Simulation summary

We ran r2SCAN+rVV10 on Tl2HgGaTe5 [Imm2] and found that its net magnetization is 0.00 μ_B/atom.
We ran r2SCAN+rVV10 on Hg3Te2Cl2 [I213] and found that its net magnetization is 0.00 μ_B/atom.